DFT results

Task: estimate the BLYP result for an atomically thin sheet of ZnTeMoO$_{6}$.
Answer: electron affinity (EA) 4.57 eV

Q: What does DFT-r2SCAN give for an atomically thin sheet of Hf$_{2}$ZrS$_{2}$Se$_{4}$ (remark: doubtful)?
A: The electron affinity (EA) is 4.99 eV.

Task: estimate the DFT-HSE06 result for an atomically thin sheet of GeI$_{2}$.
Answer: electron affinity (EA) 3.69 eV

Task: estimate the HSEsol result for an atomically thin sheet of PtS$_{2}$ (at the lattice parameters of PtSe$_{2}$).
Answer: electron affinity (EA) 4.77 eV

Q: What does DFT-r2SCAN give for a sheet of MoSeTe (+2.4% biaxial strain in its plane) (remark: doubtful)?
A: The electron affinity (EA) is 4.71 eV.

Q: What does LAK give for a sheet of GeBi2STe3 (+4.5% uniaxial strain in its plane, at right angles to a shortest lattice vector, other dimensions held) (remark: doubtful)?
A: The electron affinity (EA) is 5.07 eV.

Q: What does DFT-PBE give for a sheet of GeBiSbS4 (+2% biaxial strain in its plane) (remark: doubtful)?
A: The electron affinity (EA) is 5.26 eV.

Task: estimate the DFT-PBEsol result for an atomically thin sheet of MoTe$_{2}$ (ε$_{biax}$ = +1% in plane).
Answer: electron affinity (EA) 3.87 eV